DFT results

According to DFT-LDA, ordered Sc$_{0.5}$Al$_{0.5}$N in P4/mmm, #123 has an E$_f$ of -1.8 eV per atom.
At the DFT (PBEsol) level, ordered Na$_{0.5}$K$_{0.5}$Cl in Cmcm, #63 shows an E$_f$ of -1.8 eV per atom.
At the DFT (PBEsol) level, MnCdSeTe in R3m, #160 (remark: not the ground state) shows an E$_f$ of -0.2 eV per atom.
According to PBE+D3(BJ), MoReS4 in C2/m has an E$_f$ of -0.7 eV per atom.
At the DFT (PBEsol) level, LuGdO$_3$ in P3m1, #156 shows an E$_f$ of -3.6 eV per atom.
At the DFT-LDA level, AlCdY$_3$S$_7$ in P6$_3$, #173 (remark: doubtful: it includes the strain energy of another functional's geometry) shows an E$_f$ of -1.8 eV per atom.
At the DFT (r2SCAN) level, Nb6AsP5 in C2 (remark: doubtful: it includes the strain energy of another functional's geometry) shows an E$_f$ of -1.0 eV per atom.
According to DFT (PBEsol), PbSi$_2$Ge$_2$C$_5$ in R3m, #160 has an E$_f$ of 0.5 eV per atom.
According to DFT (PBE), WTiSi2 in P-6m2 has an E$_f$ of -0.3 eV per atom.
According to rSCAN, RbSb$_2$S$_4$ in P-1, #2 (remark: doubtful: it includes the strain energy of another functional's geometry) has an E$_f$ of -0.6 eV per atom.
According to optB88-vdW, a sheet of CdSiSeTe$_2$ in R3m, #160 (1L) has an E$_f$ of 0.0 eV per atom.
According to rVV10, GaAsP$_2$Se$_6$ in R3, #146 has an E$_f$ of -0.1 eV per atom.
At the DFT (PBE) level, ordered W$_{0.5}$Mo$_{0.5}$Si$_2$ in Cmmm, #65 shows an E$_f$ of -0.4 eV per atom.
According to DFT (r2SCAN), Hf$_2$N$_2$Se in P-3m1, #164 has an E$_f$ of -2.0 eV per atom.
According to MACE-MPA-0+D3(BJ) (machine-learned potential), ordered Hf$_{0.5}$Zr$_{0.375}$Ti$_{0.125}$S$_2$ in P-3m1, #164 has an E$_f$ of -1.6 eV per atom.
According to DFT (r2SCAN), TiGeO$_4$ in Pmn2$_1$, #31 (remark: doubtful: it includes the strain energy of another functional's geometry) has an E$_f$ of -2.6 eV per atom.
At the PET-OMat-S+D3(BJ) (machine-learned potential) level, a sheet of ordered GaTe$_{0.5}$S$_{0.5}$ in R3m, #160 (1L) shows an E$_f$ of -0.4 eV per atom.
According to SevenNet-0 (machine-learned potential), LiHg$_3$ in P6$_3$/mmc, #194 has an E$_f$ of -0.2 eV per atom. Experiment gives LiHg3 (P63/mmc) a formation enthalpy of -113 kJ/mol.
At the DFT-LDA level, Cs$_2$SiCl$_3$F$_3$ in Fmm2, #42 shows an E$_f$ of -2.6 eV per atom.
According to MACE-MPA-0 (machine-learned potential), a sheet of VSSe in P6$_3$mc, #186 (1L) (remark: doubtful: it includes the strain energy of another functional's geometry) has an E$_f$ of -0.8 eV per atom.
At the SevenNet-0+D3(BJ) (machine-learned potential) level, CdCl$_2$ in R-3m, #166 shows an E$_f$ of -1.2 eV per atom. As measured, it has a formation enthalpy of -391.5 kJ/mol (298 K).
At the PET-MAD-S 1.6 (machine-learned potential) level, ordered In$_{0.6}$Ga$_{0.4}$P$_{0.6}$Sb$_{0.2}$As$_{0.2}$ in Pm, #6 shows an E$_f$ of -0.3 eV per atom.
According to DFT (PBE), Ti2HfCN2 in Immm has an E$_f$ of -1.5 eV per atom.
At the DFT (PBE) level, SnGe$_2$SeTe$_2$ in Cm, #8 shows an E$_f$ of -0.2 eV per atom.